| crystal | symmetry | system | functional | remark | result |
|---|---|---|---|---|---|
| CrFe$_{3}$Sb$_{4}$ | P$\bar{3}$m1 | - | HSE06 | - | DOS near E$_{F}$ (about ±0.2 eV) 0.502 states/eV per atom; spin polarization ratio near the Fermi energy -30.68 %; largest local spin magnetic moment μ$_{spin}$ 3.528 μB |
| Cu$_{5}$Ge | C2/m | - | HSE06 | - | DOS near E$_{F}$ (about ±0.2 eV) 0.223 states/eV per atom |
| CaAg$_{4}$Zn$_{2}$ | I4/mmm | (100) face, 10.4 Å film | PBEsol | doubtful | DOS near E$_{F}$ (about ±0.2 eV) 0.421 states/eV per atom |
| Mg$_{4}$Sn$_{3}$ | Immm | (100) face, 4.9 Å film | HSEsol | - | DOS near E$_{F}$ (about ±0.2 eV) 0.416 states/eV per atom |
| W5RuPt4 | P4/mmm | (101) surface, 10.8 Å film | LDA | - | DOS near E$_{F}$ (about ±0.2 eV) 0.954 states/eV per atom |
| Sc2Pt4AlSi | Amm2 | (010) surface, 5.3 Å film | HSE06 | doubtful | DOS near E$_{F}$ (about ±0.2 eV) 0.431 states/eV per atom |
| VIr$_{8}$ | I4/mmm | (110) face, 11.4 Å film | PBEsol | - | DOS near E$_{F}$ (about ±0.2 eV) 1.102 states/eV per atom |
| Ir$_{3}$B$_{2}$ | Fdd2 | (010) face, 12.0 Å film | r2SCAN+SOC | - | DOS near E$_{F}$ (about ±0.2 eV) 0.590 states/eV per atom |
| BaMg$_{5}$Au$_{2}$ | Immm | (010) face, 12.4 Å film | r2SCAN | - | DOS near E$_{F}$ (about ±0.2 eV) 0.535 states/eV per atom |
| FeAs$_{4}$ | C2/m | (001) face, 9.3 Å film | r2SCAN | - | DOS near E$_{F}$ (about ±0.2 eV) 0.480 states/eV per atom |
| Mo$_{2}$SeTe$_{3}$ | Pm | two-dimensional (2D) nanosheet, 1 layer | r2SCAN+D3(BJ) | - | DOS near E$_{F}$ (about ±0.2 eV) 0.208 states/eV per atom |
| Ru2IrO6 | - | (0001) film, about 8 Å thick ({111} on the underlying cubic axes), with Se for the outermost O | PBEsol | - | DOS near E$_{F}$ (about ±0.2 eV) 0.605 states/eV per atom; spin polarization ratio near the Fermi energy -39.56 %; largest local spin magnetic moment μ$_{spin}$ 1.026 μB |
| TiTa | Cmmm | (010) face, 8.0 Å film | r2SCAN | - | DOS near E$_{F}$ (about ±0.2 eV) 1.430 states/eV per atom |
| SrCu$_{2}$As$_{2}$ | P4/nmm | (100) face, 6.4 Å film | PBEsol | - | DOS near E$_{F}$ (about ±0.2 eV) 0.445 states/eV per atom |
| Cr | Im-3m | (311) surface, 6.4 Å film | LDA | - | DOS near E$_{F}$ (about ±0.2 eV) 1.156 states/eV per atom |
| Nb$_{2}$VMo | Fm$\bar{3}$m | (110) face, 8.9 Å film | GAM | - | DOS near E$_{F}$ (about ±0.2 eV) 1.194 states/eV per atom |